DFT results

crystal & system & theory & remark & result \\
\hline
bare β-Si3N4(0001) & etch step SOCl2(g) → Cl (on 1 Si) + SOCl (on 1 N and 1 Si) (SOCl2 breaking its S-Cl bond), 1.50 nm² cell & r2SCAN+rVV10 & not checked against measurements; the surface is metastable, as it has a lower form & E(product) − E(separated reactants) -4.44 eV \\
silicon-I & Al at an interstitial site, q = +1, no scattering by free electrons or holes & HSE06 (partly with r2SCAN force constants) + T-matrix and Boltzmann transport & the same calculation in r2SCAN missed its lab check on dopants that give free carriers; from a small supercell, whose images affect the defect strongly & threshold defect concentration (10% decrease in lattice thermal conductivity κ$_{lat}$, 300 K) 1.3e+19 cm^-3; threshold defect concentration (50% decrease in lattice thermal conductivity κ$_{lat}$, 300 K) 2.5e+20 cm^-3 \\
HF$_2$⁻-mediated Si–O bond scission in [SiF$_3$–OB(OH)$_3$]⁻ (borosilicate glass cluster model) in water & with 3 extra explicit water molecules and 1 M etchant, via an associative route & LC-ωPBE-D3(BJ)/SMD//B3LYP-D4 & this method missed its lab check; continuum solvation is poor at so high a charge & largest free energy barrier at 25 °C measured from the reactants or any preceding minimum 41.3 kJ mol⁻¹; log10 of the reaction rate per bond in 1/s from the Eyring equation at 25 °C with 1 M etchant 5.6 \\
AlH$_3$(N(CH$_3$)$_3$)(ads) → AlH$_2$(N(CH$_3$)$_3$)(ads) + H(ads) on Ru(0001) & - & r2SCAN+rVV10//rev-vdW-DF2 & the same calculation in rev-vdW-DF2 missed its lab check; it probably has a faster way to split & reaction barrier measured from the adsorbed reactant 0.11 eV; E$_{TS}$ relative to the gas-phase reactant -4.65 eV \\
amorphous In-Ga-Zn oxide (In:Ga:Zn = 1:3:6) & O atom (bonded to 1 In and 2 Zn at 1.97 to 2.11 Å), defect-free, quenched sample 3 & LAK on r2SCAN geometries & such values missed their lab check; a learned potential made the glass & ¹⁷O quadrupole coupling constant (C_Q) 4.21 MHz \\
hydroxylated hexagonal La2O3(0001), with 10.0 OH per nm² & etch step *La + *OH + HBr(g) → *La-Br + H2O(g) (HBr turning OH into H2O), 1.20 nm² cell & RPBE//r2SCAN+rVV10 & not checked against measurements; a higher saddle may lie on the way; a lower path may exist; the saddle covers only a later part of the step; the saddle may be that of another motion; the surface has many forms, and lower ones may exist; the surface is metastable, as it has a lower form & forward activation energy, relative to the initial state (IS) 0.45 eV; transition state energy with respect to the separated reactants -1.13 eV \\
polar Pca2₁ phase of ZrO$_2$ with 6.25 cat.% Sc and 6.25 cat.% Nb & stress-free, Zr$_{28}$Sc$_2$Nb$_2$O$_{64}$ SQS supercell, one configuration & r²SCAN & not checked against measurements & mean optical dielectric constant 5.11 \\
V_OH defect (one H inside an O vacancy) in a-In-Ga-Zn-O with In:Ga:Zn = 1:1:2 & site-averaged & r²SCAN & a learned potential made the glass; not checked against measurements & E$_a$,min of the single hop from H on metal to hydroxyl, q = +1 1.16 eV; lowest elementary-step migration energy of metal-bound H to another metal, charge +1 1.72 eV \\
amorphous InGaZnO4 of low density (4.75 g/cm³) & O atom (bonded to 1 In, 1 Ga and 1 Zn at 1.84 to 2.04 Å), defect-free, quenched sample 4 & LAK on r2SCAN geometries & such values missed their lab check; a learned potential made the glass & ¹⁷O quadrupole coupling constant (C_Q) 4.52 MHz \\
hydrogenated amorphous silicon carbide (a-SiC:H, 42 at.% H, Si$_{40}$C$_{44}$H$_{60}$ cell) & reaction Si-CH3 + HCl → Si-Cl + CH4 of one molecule with one Si-CH3 bond, at one 1.88 Å bond picked for a low transition state and as typical, with the attacked Si bonded to 4 C, and the leaving C to 3 H and 1 Si at angles of 106°, 108° and 120° to the bond & r2SCAN+rVV10 & this method missed its lab check on reaction energies; the glass is a bond-switching model & Gibbs energy of reaction Δ$_r$G (25 °C, by-product as a free gas, all partial pressures 1 bar) -1.21 eV; Gibbs energy of reaction Δ$_r$G (400 °C, by-product as a free gas, all partial pressures 1 bar) -1.18 eV; Gibbs energy of reaction Δ$_r$G (900 °C, by-product as a free gas, all partial pressures 1 bar) -1.12 eV \\
gas-phase reaction Mo(C6H6)(CO)3 → Mo(C6H6)(CO)2 + CO & - & PBE0-D3(BJ) & the same calculation in ωB97M-V missed its lab check & reaction enthalpy at 298 K 231.7 kJ mol⁻¹; ΔS$_{rxn}$ (298 K, 1 bar) 160 J/(mol K) \\
gaseous InMe2(O2CH) & name: (formato)dimethylindium & binary-encounter-Bethe (BEB) theory on Hartree-Fock orbitals with an ωB97M-V threshold & not checked against measurements & total ionisation cross section σ$_{ion}$ for 70 eV electrons 13.7 Å²; total ionisation cross section σ$_{ion}$ for 100 eV electrons 13.8 Å²; total ionisation cross section σ$_{ion}$ for 200 eV electrons 11.5 Å²; total ionisation cross section σ$_{ion}$ for 500 eV electrons 7.13 Å²; total ionisation cross section σ$_{ion}$ for 1000 eV electrons 4.43 Å² \\